Calculated properties

| compound | symmetry | system | method | remark | E_form [eV] |
|---|---|---|---|---|---|
| InAlO₃ | No. 161 | neutral In vacancy (V_{In}), 40-atom supercell, referenced to the pure elements | DFT-PBE | - | 7.6 |
| Pt₅AlP | No. 123 | neutral Pt-on-Al antisite (Pt_{Al}), 28-atom supercell, referenced to the pure elements | DFT-PBEsol | - | 3.7 |
| Zn2SiGeAs4 | I-4 | neutral Si-on-Ge antisite, 40-atom cell, from the pure elements | r²SCAN+D3(BJ) | - | -0.2 |
| HfMoCN | P3m1 | neutral N vacancy, 36-atom cell, from the pure elements | DFT-PBEsol | - | 3.8 |
| HfZrN₂ | No. 123 | neutral Hf vacancy (V_{Hf}), 32-atom supercell at +1% equibiaxial strain parallel to (001), pure elements as reservoirs | DFT-PBE | doubtful: it includes the strain energy of another functional's geometry | 2.3 |
| TeSe | No. 154 | neutral Cu at an interstitial site (Cuᵢ), Se-rich case, periodic cell with 24 atoms | DFT-PBEsol | doubtful: it includes the strain energy of another functional's geometry | 0.9 |
| Cd₃Hg₃SSe₅ | No. 156 | neutral S-on-Hg antisite (S_{Hg}) (site 2 of 3), 36-atom supercell, referenced to the pure elements | DFT-PBEsol | - | 2.0 |
| Mg₈S₄Se₃Te | No. 156 | neutral Te self-interstitial (Teᵢ), 48-atom supercell, referenced to the pure elements | optB88-vdW | doubtful: it includes the strain energy of another functional's geometry | 2.5 |
| In3P2As | P3m1 | neutral In-on-P antisite (site 2 of 4), 36-atom cell, from the pure elements | PBE+D3(BJ) | doubtful: it includes the strain energy of another functional's geometry | 2.7 |
| HfTaSe₄ | No. 164 | neutral Hf-on-Ta antisite (Hf_{Ta}), 24-atom supercell, referenced to the pure elements | DFT (LDA) | doubtful: it includes the strain energy of another functional's geometry | -1.7 |
| AuAlO2 | R-3m | neutral Al vacancy, 28-atom cell, from the pure elements | PET-OMat-S (machine-learned potential) | - | 7.7 |
| Ta₂NbWAl₁₂ | No. 47 | neutral Al vacancy (V_{Al}) (site 5 of 6), 32-atom supercell, referenced to the pure elements | DFT-PBE | doubtful: it includes the strain energy of another functional's geometry | 1.3 |
| C15 ZrNi₂ | - | neutral Ni vacancy (V_{Ni}), Ni-rich case, periodic cell with 24 atoms | SevenNet-l3i5 (machine-learned potential) | - | 1.9 |
| InGa₃Te₂Se₂ | No. 156 | neutral In-on-Ga antisite (In_{Ga}) (next to 1 Ga and 3 Te), 32-atom supercell, referenced to the pure elements | r²SCAN+D3(BJ) | - | 0.2 |
| Ge4S2SeTe | Pm | neutral Se vacancy, 32-atom cell, from the pure elements | rVV10 | - | 2.0 |
| Cs₂SnBrI₅ | No. 107 | neutral Sn self-interstitial (Snᵢ), 36-atom supercell, referenced to the pure elements | PET-OMat-S (machine-learned potential) | - | -0.8 |